Q: What does r2SCAN+rVV10 give for the (10-14) Rb2Na2Sn2Sb2BrCl surface (P-3m1, no. 164) (remark: may be polar)?
A: The surface energy σ is 0.43 J m⁻².

Q: What does r2SCAN+rVV10 give for the (01-12) InAl3As4 surface (R3m, no. 160)?
A: The surface energy σ is 1.09 J m⁻².